Crystal  System  Functional  Cd–Te(leaving group) distance [angstrom]  Unsigned wavenumber of the imaginary mode [1/cm]  Forming Cd–O bond distance [angstrom]  Bond angle between the attacking and departing groups [deg]
second transition state (TS2) in the mechanism by which HF cleaves the Cd–Te bond of Cd(OH)(H$_2$O)$_2$-TeH (a cluster representing CdTe) in water  3 further explicit waters, etchant at 1 mol/L, a path on which the metal first binds the new group; at this point: Cd-O forms and Cd-Te breaks  B3LYP-D4/C-PCM  3.673  47  2.489  144